Formula & Space group & Case & Functional & Result \\
\hline
HgSiN2 & P3m1 & ε_biax = +1.2% in the (11-20) plane & GGA-PBE & strain normal to the (11-20) plane -0.999 % \\
FePd2Pt & Pmmm & [010] axis strained by +1.6%, remaining dimensions unchanged & GGA-PBEsol & net moment 1.0 μB/atom \\